Calculated properties

compound	space group	theory	result
Ag1 Cu1 Mg4 Pd2	R-3m, no. 166	r2SCAN	unscreened plasma energy of free electrons 8.11 eV; least unscreened plasma energy over polarisations 7.98 eV; lowest plasmon 7.98 eV; plasmonic quality −ε1/ε2 at 633 nm 2.9; sunlight absorbed by an opaque piece 18 %; daylight through a 10 nm film 47 %
Cl2 Hg1 O2 Pb2	C2/m, no. 12	r2SCAN+rVV10	electron mass within layers 0.45 m_e; electron density of states mass 0.61 m_e; effective density of conduction states at 300 K 1.2e+19 per cm³; distance to the next conduction band 0.70 eV; hole mass 1.1 m_e; hole mass within layers 1.1 m_e
B4 Ca2 Fe5	Fmmm, no. 69	r2SCAN	net magnetic moment 0.37 μB/atom
YCo3Sn2	P6/mmm	r2SCAN	plasma frequency 2.69 eV; rms Fermi velocity 3.00 ×10⁵ m/s; resistivity times mean free path 21.4 ×10⁻¹⁶ Ω m²; lowest plasma frequency 2.34 eV; highest plasma frequency 3.29 eV; resistivity times mean free path along best axis 15.0 ×10⁻¹⁶ Ω m²
Ce1 F5 Tl1	Immm, no. 71	r2SCAN	mean Bader charge (Tl) 0.93 e; mean Bader charge (Ce) 2.64 e; mean Bader charge (F) -0.71 e
K3 S8 Sc3 Zr1	R-3m, no. 166	r2SCAN	field gradient Vzz (K) -2.54 ×10²¹ V/m²; field gradient's asymmetry (K) 0.51; quadrupole coupling size (K) 3.70 MHz; highest NQR line (K) 1.93 MHz; field gradient Vzz (Sc) -0.40 ×10²¹ V/m²; field gradient's asymmetry (Sc) 0.60
LiSrNpO5	C2/c	r2SCAN shifted to the HSE06 gap + spin-orbit coupling	onset of direct absorption at 1 per μm 2.93 eV; calculated onset above band gap 0.14 eV; onset of direct absorption at 10 per μm 3.85 eV; direct absorption at 589 nm 0.00 per μm; efficiency of an ideal solar cell 0.5 μm thick by direct absorption 5.4 %
La2 Pt4 Sb1 Sn3	P-4m2, no. 115	r2SCAN	formation energy -0.96 eV/atom